Simulation summary

UPb in #221 by rVV10 (remark: doubtful: the cell is unstable against strain in DFT) → elastic stiffness coefficient c11 52.25 GPa, elastic stiffness coefficient c12 72.48 GPa, elastic stiffness coefficient c44 37.66 GPa
RbIF in #139, constrained to the CsIF lattice by PBEsol → elastic stiffness coefficient c11 16.97 GPa, elastic stiffness coefficient c12 -0.69 GPa, elastic stiffness coefficient c13 8.21 GPa, elastic stiffness coefficient c33 46.52 GPa, elastic stiffness coefficient c44 -0.59 GPa
BiAsS4 in #82 by PBEsol (remark: doubtful: the cell is unstable against strain in DFT) → elastic stiffness coefficient c11 50.00 GPa, elastic stiffness coefficient c12 36.39 GPa, elastic stiffness coefficient c13 18.87 GPa, elastic stiffness coefficient c33 23.10 GPa, elastic stiffness coefficient c44 8.29 GPa, modulus of rigidity (Hill average) 9.47 GPa
BaPbBr in #166, constrained to the BaPbI lattice by r2SCAN+D3(BJ) → elastic stiffness coefficient c11 31.98 GPa, elastic stiffness coefficient c12 12.06 GPa, elastic stiffness coefficient c13 -1.50 GPa, elastic stiffness coefficient c33 -6.38 GPa, elastic stiffness coefficient c44 2.35 GPa